Simulation summary

r2SCAN run on BaSrHf2N4 (space group R-3m) finished: density ρ = 8.88 g cm⁻³, energy relative to the most stable decomposition products = 111 meV per atom, atomization energy per atom = 5.95 eV/atom
r²SCAN+rVV10 run on Bi2IrVTe6 (space group P21) finished: density ρ = 7.90 g cm⁻³, energy relative to the most stable decomposition products = 101 meV per atom, atomization energy per atom = 3.53 eV/atom, density of states at the Fermi level = 0.06 per eV per atom
r²SCAN+rVV10 run on Ti2V3P5 (space group R-3m) finished: density ρ = 4.57 g cm⁻³, energy relative to the most stable decomposition products = 26 meV per atom, atomization energy per atom = 5.30 eV/atom, density of states at the Fermi level = 0.39 per eV per atom
r2SCAN run on GeSi2N4 (space group I-42d) finished: density ρ = 4.34 g cm⁻³, energy relative to the most stable decomposition products = 81 meV per atom, atomization energy per atom = 5.45 eV/atom
r²SCAN+rVV10 run on NiP2Se7 (space group P-3m1) finished: density ρ = 5.60 g cm⁻³, energy relative to the most stable decomposition products = 211 meV per atom, atomization energy per atom = 3.04 eV/atom, density of states at the Fermi level = 0.47 per eV per atom
r²SCAN+rVV10 run on NbAsO3 (space group P21) finished: density ρ = 4.98 g cm⁻³, energy relative to the most stable decomposition products = 39 meV per atom, atomization energy per atom = 5.91 eV/atom, density of states at the Fermi level = 0.01 per eV per atom
r2SCAN run on Ba6Bi2O11 (space group P1) finished: density ρ = 6.39 g cm⁻³, energy relative to the most stable decomposition products = -5 meV per atom, atomization energy per atom = 4.79 eV/atom
r2SCAN run on ScGa4N5 (space group Pmn21), non-spin-polarized finished: density ρ = 5.68 g cm⁻³, atomization energy per atom = 4.85 eV/atom
r2SCAN run on CoAl3O6 (space group R32) finished: density ρ = 4.61 g cm⁻³, energy relative to the most stable decomposition products = 18 meV per atom, atomization energy per atom = 6.05 eV/atom
r2SCAN run on K3RhO2 (space group Pnma) finished: density ρ = 3.14 g cm⁻³, energy relative to the most stable decomposition products = -14 meV per atom, atomization energy per atom = 3.38 eV/atom
r²SCANh run on CaYAl2Ta4O12 (space group Pmmm) finished: density ρ = 8.03 g cm⁻³
r²SCAN+rVV10 run on GaSi2Sb (space group R-3m) finished: density ρ = 4.29 g cm⁻³, energy relative to the most stable decomposition products = 144 meV per atom, atomization energy per atom = 3.82 eV/atom, density of states at the Fermi level = 0.04 per eV per atom
r²SCAN+rVV10 run on NbAsS5 (space group C2) finished: density ρ = 3.05 g cm⁻³, energy relative to the most stable decomposition products = 70 meV per atom, atomization energy per atom = 4.15 eV/atom
r²SCAN+rVV10 run on ZrP2O5F4 (space group P21/m) finished: density ρ = 3.21 g cm⁻³, energy relative to the most stable decomposition products = 12 meV per atom, atomization energy per atom = 5.59 eV/atom
r²SCAN+rVV10 run on Ge2SiP4 (space group P2/m) finished: density ρ = 3.15 g cm⁻³, energy relative to the most stable decomposition products = 31 meV per atom, atomization energy per atom = 3.93 eV/atom
r²SCAN+rVV10 run on VTe2 (space group Pnnm) finished: density ρ = 6.48 g cm⁻³, atomization energy per atom = 3.84 eV/atom
r2SCAN run on Sr2Co2ScN3 (space group Cmc21) finished: density ρ = 4.77 g cm⁻³, energy relative to the most stable decomposition products = 72 meV per atom, atomization energy per atom = 4.85 eV/atom
r²SCAN+rVV10 run on YCu5S4 (space group P2/c) finished: density ρ = 5.34 g cm⁻³, energy relative to the most stable decomposition products = 28 meV per atom, atomization energy per atom = 4.49 eV/atom
r2SCAN run on cubic Cu3B7O13Br finished: density ρ = 4.31 g cm⁻³, energy relative to the most stable decomposition products = -3 meV per atom, atomization energy per atom = 5.97 eV/atom
r2SCAN run on CmFe2 (space group Fd-3m) finished: density ρ = 11.87 g cm⁻³, energy relative to the most stable decomposition products = 42 meV per atom, atomization energy per atom = 4.33 eV/atom, density of states at the Fermi level = 0.64 per eV per atom
r²SCAN+rVV10 run on Ge3As6S (space group C2/m) finished: density ρ = 4.71 g cm⁻³, energy relative to the most stable decomposition products = 15 meV per atom, atomization energy per atom = 3.46 eV/atom
r²SCAN+rVV10 run on BiCu3SnS4 (space group P-42m) finished: density ρ = 5.44 g cm⁻³, energy relative to the most stable decomposition products = 224 meV per atom, atomization energy per atom = 3.58 eV/atom, density of states at the Fermi level = 0.10 per eV per atom
r2SCAN run on Ca2MoCu (space group Pmma) finished: density ρ = 3.64 g cm⁻³, energy relative to the most stable decomposition products = 68 meV per atom, atomization energy per atom = 3.42 eV/atom, density of states at the Fermi level = 0.77 per eV per atom
r2SCAN run on V3Mn6AlSi2 (space group Immm) finished: density ρ = 5.86 g cm⁻³, energy relative to the most stable decomposition products = 32 meV per atom, atomization energy per atom = 4.22 eV/atom, density of states at the Fermi level = 0.35 per eV per atom